We ran rev-vdW-DF2 on Pt_3 on hydroxylated monoclinic HfO<sub>2</sub>(-111), terminal OH density 2.3 nm⁻², bridging OH density 2.3 nm⁻² (lowest form found, unreacted with the surface) (remark: the same calculation in r2SCAN+rVV10 missed its lab check; rests on an intact structure that is metastable against reacting with the surface) and found that its energy to detach one atom as an isolated adatom is 1.39 eV.

When Be<sub>Ga</sub>–Fe<sub>Ga</sub> in monoclinic Ga<sub>2</sub>O<sub>3</sub> (charge -1, spin 5/2, on the Ga site with 4 O at a mean 1.84 Å and the Ga site with 6 O at a mean 2.00 Å, about C1 symmetry, nucleus: Fe with 6 O at 1.91 to 2.26 Å, part of the defect and with the most spin) is calculated with DD-PBE0 on HSE06 geometries, the net spin on the atom (in its Voronoi cell) is 4.302 electrons.

We ran RPBE on S-for-Co substitution at the B20 CoSi(001)‖bcc-Ta(110) coincidence interface (one solute atom per 1.15 nm², matched at 6:15 surface cells, rotated by 1°, Ta strained by 2.7% and -3.2%) (remark: the same calculation in r2SCAN missed its lab check; an idealized interface, with no sites tried inside the Ta; a lower, rearranged form isn't counted; the interface was relaxed in a higher electronic state; a lower, rearranged form on a fracture surface isn't counted; the host has moments that may be an artifact; the conductor would break within itself first) and found that its Rice-Wang change in the work of separation per solute atom (negative if embrittling) (solute on the CoSi fracture surface) is -0.73 eV.

We ran DD-PBE0 on HSE06 geometries on C<sub>Al</sub>–Ga<sub>Al</sub> in corundum (Al<sub>2</sub>O<sub>3</sub>) (charge +2, spin 1/2, about C1 symmetry, nucleus: Al with 6 O at 1.86 to 2.02 Å, 2.02 Å from the atom with the most spin) (remark: the isotropic part lacks core polarization) and found that its isotropic ²⁷Al hyperfine coupling a is -10.4 MHz and its axial ²⁷Al hyperfine coupling b (A∥ = a + 2b) is 1.00 MHz.

We ran r2SCAN meta-GGA on Ge on Al's site next to O on N's site in wurtzite AlN [P63mc] (charge 0, Cs symmetry, atom: the defect's O, with 3 Al as neighbours) and found that its on-site force constant (stiffest axis, with all other atoms held) is 23.5 eV/Å², its on-site force constant (middle axis, with all other atoms held) is 22.9 eV/Å² and its on-site force constant (softest axis, with all other atoms held) is 9.30 eV/Å².

When a near-interface Si vacancy in Si<sub>4</sub>O<sub>5</sub>N<sub>2</sub>/Si(001) (1.0 Å into the Si from interface 1, at a site bonded to 1 O + 3 Si) is calculated with HSE06 hybrid DFT (remark: one site in one model; one charge is only metastable; its rebonding leaves an atom further out short of a bond; this method missed its lab check), the transition level above valence band of Si (+2/+1) is -0.19 eV, the transition level below conduction band of Si (+2/+1) is 1.31 eV, the transition level above valence band of amorphous Si4O5N2 (+2/+1) is 2.31 eV and the transition level below conduction band of amorphous Si4O5N2 (+2/+1) is 3.69 eV.

When InP (F-43m) with Tl on 3.12% of the In sites (6.1×10²⁰ cm⁻³) (periodic array of neutral dopants, at the undoped r2SCAN+rVV10 lattice, no spin-orbit coupling) is calculated with LAK on r2SCAN geometries (remark: not checked against measurements), the band velocity relative to the undoped band's (corrected for the array's band folding, conduction band, at the level that one electron per dopant would reach) is 0.97, the spectral weight kept by the unfolded band (conduction band, at the level that one electron per dopant would reach) is 96 %, the share of the band on Tl (conduction band, at the level that one electron per dopant would reach) is 7.0 % and the share of the band on the replaced atom before doping (conduction band, at the level that one electron per dopant would reach) is 1.9 %.

We ran HSE06 ΔSCF on r2SCAN+rVV10 geometries on a C atom (bonded to 3 H and Al) of intact adsorbed AlMe2Cl on bare monoclinic-phase ZrO<sub>2</sub> (-111) substrate (coverage 0.75 per nm²) (remark: not checked against measurements) and found that its core-level C 1s binding-energy shift (relative to C bonded to 3 H and Al in gaseous AlMe2Cl) is -1.60 eV.

When vanadium (V, which isn't a vacancy) on Hf's site in HfSiO4 [I41/amd] (charge 0, spin 1/2, about D2d symmetry, nucleus: O with 1 Si at 1.63 Å and 2 Hf at 2.12 to 2.26 Å, 4.33 Å from the atom with the most spin, mean of 8 alike) is calculated with HSE06 hybrid DFT, the principal ¹⁷O hyperfine value (smallest in size) is -0.01 MHz, the principal ¹⁷O hyperfine value (middle in size) is -0.03 MHz, the principal ¹⁷O hyperfine value (largest in size) is -0.59 MHz and the core-polarization part of the isotropic ¹⁷O hyperfine coupling is 0.04 MHz.

We ran CCSD(T)//ωB97X-D3(BJ) on the gas-phase dissociative ionization e⁻ + Ir(acac) → Ir + acac⁺ (rearranged) + 2 e⁻ (acac: acetylacetonato) (remark: not checked against measurements; some of this molecule's thresholds have a large triples correction; includes a large, rough spin-orbit shift) and found that its thermochemical threshold energy at 0 K is 11.67 eV.

When an O atom (neighbours Zn at 1.88 Å (which has 4 O), Zn at 1.97 Å (4 O), In at 2.09 Å (5 O)) in amorphous oxide with a metal composition of In:Ga:Zn = 3:1:1 (defect-free, quenched sample 6, 1 eV broadening, energy scale calibrated to ZnO's measured peak) is calculated with r2SCAN with a full core hole (remark: such values missed their lab check; a learned potential made the glass), the onset of the O K-edge absorption (where the cross-section reaches 0.25 Mb) is 530.89 eV, the centroid of the O K-edge absorption (over 528 to 548 eV) is 538.34 eV, the peak energy of the O K-edge absorption (1st of 3 peaks) is 533.0 eV, the peak energy of the O K-edge absorption (2nd of 3 peaks) is 536.9 eV and the peak energy of the O K-edge absorption (3rd of 3 peaks) is 540.5 eV.

We ran ωB97M-V/C-PCM//B3LYP-D4 on Ge-H bond cleavage in GeH(SiH<sub>3</sub>)<sub>2</sub>-H, a SiGe cluster model, by aqueous HF with H<sub>3</sub>O⁺ (3 further explicit waters, etchant at 1 mol/L, its parts already together, direct path with no adduct) (remark: this method missed its lab check) and found that its Gibbs energy of the reactant complex relative to the separated reactants (25 °C) is 48.8 kJ/mol, its Gibbs energy of the transition state relative to the separated reactants (Ge-F forms, Ge-H breaks and 3 H transfers, 25 °C) is 143.9 kJ/mol and its Gibbs energy of the product complex relative to the separated reactants (25 °C) is 21.8 kJ/mol.

When the product complex for the gas-phase protonolysis reaction Rh(CH<sub>2</sub>CHCH<sub>2</sub>)(CO)<sub>2</sub> + HBr → RhBr(CO)<sub>2</sub> + CH<sub>3</sub>CHCH<sub>2</sub> (singlet) is calculated with PW6B95-D3(BJ)//ωB97X-D3(BJ) (remark: not checked against measurements), the enthalpy at 298 K relative to the separated reactants is -105.8 kJ/mol.

We ran r2SCAN meta-GGA on wurtzite AlN:O with 6.25% anion-site substitution and 2.08% of cation sites vacant for charge compensation ((0001) film at +3% biaxial strain, Al47N45O3 cell, uniform polarization reversal through the layered hexagonal structure) (remark: not checked against measurements) and found that its switching barrier is 202.6 meV per formula unit and its energy of the reversed state relative to the start, with the dopants left in place is 0.0 meV per formula unit.

We ran r2SCAN with a full core hole on an O atom (neighbours Ga at 1.87 Å (which has 4 O), In at 2.09 Å (6 O), In at 2.22 Å (6 O)) in glassy InGaZnO<sub>4</sub> (defect-free, quenched sample 8, 1 eV broadening, energy scale calibrated to ZnO's measured peak) (remark: not checked against measurements; a learned potential made the glass) and found that its peak cross-section of the O K-edge absorption (1st of 3 peaks) is 0.76 Mb, its peak cross-section of the O K-edge absorption (2nd of 3 peaks) is 1.06 Mb and its peak cross-section of the O K-edge absorption (3rd of 3 peaks) is 0.41 Mb.

We ran CCSD(T)//ωB97X-D3(BJ) on the gas-phase dissociative electron attachment e⁻ + CoF(CO)3 → CoF(CO)2⁻ + CO (remark: not checked against measurements; some of this molecule's thresholds have a large triples correction; a ground state's spin is unsure) and found that its thermochemical threshold energy at 0 K is -0.90 eV.